DFT results

Compound	Space group	Method	Result	experimental value
La2Cu2O5	#123	r2SCAN meta-GGA	site magnetic moment (max.) 0.68 μB; magnetisation μ0M 0.00 T; ferromagnetic stabilization energy relative to the lowest competing magnetic order -81 meV per magnetic atom	-
vanadium monoxide	#12	r²SCAN+U	site magnetic moment (max.) 2.14 μB; magnetisation μ0M 0.00 T; ferromagnetic stabilization energy relative to the lowest competing magnetic order -471 meV per magnetic atom	-
UMn4P2	#136	DFT (PBE)	site magnetic moment (max.) 1.38 μB; magnetisation μ0M 0.00 T; magnitude of the spin polarization at the Fermi level 0.0 %; ferromagnetic stabilization energy relative to the lowest competing magnetic order -27 meV per magnetic atom	-
Ni5MnO6	#164	r²SCAN+U	site magnetic moment (max.) 4.18 μB; magnetisation μ0M 0.00 T; ferromagnetic stabilization energy relative to the lowest competing magnetic order -106 meV per magnetic atom	-
cobalt trifluoride	#140	r²SCAN+U	site magnetic moment (max.) 3.09 μB; magnetisation μ0M 0.00 T; ferromagnetic stabilization energy relative to the lowest competing magnetic order -212.3 meV per magnetic atom	CoF3 (rhombohedral VF3 type, R-3c): ordered moment = 4.4 μB (for Co, neutron diffraction)
K2UTcO6	#123	r2SCAN meta-GGA	site magnetic moment (max.) 1.45 μB; magnetisation μ0M 0.01 T; magnitude of the spin polarization at the Fermi level 73 %; ferromagnetic stabilization energy relative to the lowest competing magnetic order -234 meV per magnetic atom	-
Na2CuBr4	#12	r2SCAN meta-GGA	site magnetic moment (max.) 0.51 μB; magnetisation μ0M 0.00 T; ferromagnetic stabilization energy relative to the lowest competing magnetic order -2 meV per magnetic atom	-
Mn2Co4GaSn	#123	r2SCAN meta-GGA	site magnetic moment (max.) 3.35 μB; magnetisation μ0M 1.15 T; magnitude of the spin polarization at the Fermi level 10 %; ferromagnetic stabilization energy relative to the lowest competing magnetic order 50 meV per magnetic atom	-
Ba3CaRu2O9	#164	r2SCAN meta-GGA	site magnetic moment (max.) 1.41 μB; magnetisation μ0M 0.00 T; ferromagnetic stabilization energy relative to the lowest competing magnetic order -135 meV per magnetic atom	-
K2Mn3S4	#13	r2SCAN meta-GGA	site magnetic moment (max.) 4.08 μB; magnetisation μ0M 0.00 T; ferromagnetic stabilization energy relative to the lowest competing magnetic order -314 meV per magnetic atom	-
Na2FeN2	#72	r2SCAN meta-GGA	site magnetic moment (max.) 2.36 μB; magnetisation μ0M 0.00 T; magnitude of the spin polarization at the Fermi level 0.0 %; ferromagnetic stabilization energy relative to the lowest competing magnetic order -233 meV per magnetic atom	-
U2SiN4	I4/mmm	r2SCAN meta-GGA	site magnetic moment (max.) 1.53 μB; magnitude of the spin polarization at the Fermi level 79 %	-